## In3GaP3As (space group Pmm2)
DFT-PBEsol results
theoretical widest gap near the Fermi level: 0.382 eV
theoretical gap between filled and empty levels: 0.382 eV

## defect chalcopyrite Al2CdTe4, point defect Ag_Cd, 1 of 5 replaced
DFT (LDA) results
theoretical widest gap near the Fermi level: 1.519 eV
theoretical gap between filled and empty levels: 0.000 eV

## ordered Ge1.5Si1.5N4 (space group C2, No. 5), point defect In_Si (site 2 of 2), 1 of 6 replaced
DFT (LDA) results
theoretical widest gap near the Fermi level: 2.343 eV
theoretical gap between filled and empty levels: 0.000 eV

## ordered Sn0.125Si0.875 (space group P-43m, No. 215)
HSE06@PBE results
theoretical widest gap near the Fermi level: 0.720 eV
theoretical gap between filled and empty levels: 0.720 eV